Calculated properties

[PBEsol on HSE06 geometries] monoclinic HfO2, pair made of a tin-on-hafnium substitution and a magnesium-on-hafnium substitution, charge -1, spin 1/2, about C1 symmetry, nucleus: Sn with 7 O at 2.04 to 2.36 Å, part of the defect, 2.21 Å from the atom with the most spin (remark: this charge is never the stable one; the isotropic part lacks core polarization): isotropic ¹¹⁹Sn hyperfine coupling constant A_iso = 157 MHz, ¹¹⁹Sn dipolar hyperfine coupling T (A∥ = a_iso + 2T) = 3.58 MHz
[r2SCAN on HSE06 geometries] rutile SnO2, technetium-on-tin substitution, charge 0, spin 3/2, about D2h symmetry, nucleus: Sn with 6 O at 2.06 to 2.07 Å, 3.19 Å from the atom with the most spin, mean of 2 alike (remark: the isotropic part lacks core polarization): isotropic ¹¹⁹Sn hyperfine coupling constant A_iso = -221 MHz, ¹¹⁹Sn dipolar hyperfine coupling T (A∥ = a_iso + 2T) = -3.90 MHz
[DD-PBE0 on HSE06 geometries] beta-Ga2O3, pair made of a gallium monovacancy and a tin-on-gallium substitution, charge -1, spin 1/2, on the Ga site with 4 O at a mean 1.84 Å and the Ga site with 4 O at a mean 1.84 Å, about Cs symmetry, nucleus: Sn with 6 O at 2.02 to 2.06 Å, part of the defect, 3.71 Å from the atom with the most spin (remark: this charge is never the stable one; the isotropic part lacks core polarization): isotropic ¹¹⁹Sn hyperfine coupling constant A_iso = 3.15 MHz, ¹¹⁹Sn dipolar hyperfine coupling T (A∥ = a_iso + 2T) = -0.58 MHz